Simulation summary

crystal; space group; method; computed band gap [eV]; observed
Al6C3N2; R-3m; r2SCAN meta-GGA; 1.98; -
BiPuO4; I41/amd, no. 141; r2SCAN meta-GGA; 0.00; -
GaAl2P3; Cc, no. 9; HSE06 hybrid DFT; 2.26; -
TeSe; P1, no. 1; HSE06 hybrid DFT; 1.02; Se0.5Te0.5 (alloy, P3121): optical gap 0.75 eV (approximate, nominal composition, optical absorption)
Li2HfWO6; R3, no. 146; HSE06 hybrid DFT; 4.67; -
LaRhS3; Pnma, no. 62; G0W0 with spin-orbit coupling; 1.39; -
Sc3ZnN; R-3c, no. 167; r2SCAN meta-GGA; 0.00; -
LiRu2O6; P42/mnm, no. 136; r2SCAN meta-GGA; 0.00; -
Bi3ScO6; R-3, no. 148; r2SCAN meta-GGA; 2.78; -
KSb2Se4; P-1, no. 2; DD-RSH-CAM with spin-orbit coupling; 1.68; -
NbAl31Bi16Sb16; C2, no. 5; r²SCAN+rVV10; 1.05; -
PbBi2S4; R-3m, no. 166; HSE06+D3; 1.17; -